DFT results

| Crystal | Case | Theory | Remark | Decimal logarithm of the rate constant k in reciprocal seconds at 200 °C | Decimal logarithm of the rate constant k in reciprocal seconds at 300 °C | Decimal logarithm of the rate constant k in reciprocal seconds at 400 °C |
|---|---|---|---|---|---|---|
| outward diffusion of H at the Si-terminated ZrSi2(021) surface | axes c < a < b, the most weakly bound atom of an adsorbed layer of 9.8 H atoms/nm² (6 per cell), with the others left on the surface, from its most stable site up to 2.58 Å deep to that on the surface, no tunneling | rev-vdW-DF2 + harmonic transition-state theory | not checked against measurements | 10.9 | 11.3 | 11.6 |
| outward diffusion of O at the Si-terminated C49-TiSi2(021) surface | axes a < c < b, 1.2 O atoms/nm², from its most stable site up to 2.37 Å deep to that on the surface | r2SCAN+rVV10 + harmonic transition-state theory on rescaled rev-vdW-DF2 geometries and vibrations | not checked against measurements; the real surface would probably be partly covered by its own adatoms; metastable, as a structure with a displaced host atom lies lower; the saddle leads to a state with a displaced host atom | 8.8 | 9.5 | 10.0 |
| O diffusion into the Ir(100) surface | oxygen coverage 1.7 nm⁻², from the most favorable site on the surface to the most favorable one at most 2.15 Å beneath it | BEEF-vdW + harmonic transition-state theory on rescaled rev-vdW-DF2 geometries and vibrations | the same calculation in rev-vdW-DF2 missed its lab check; the real surface reconstructs, unlike this one | -22.3 | -16.2 | -11.9 |
| B penetration into Ti₅Si₃(0001) (Si/Ti termination) | boron coverage 2.1 nm⁻², from the most favorable site on the surface to the most favorable one at most 2.15 Å beneath it | RPBE + harmonic transition-state theory on rescaled rev-vdW-DF2 geometries and vibrations | not checked against measurements | 10.5 | 10.9 | 11.2 |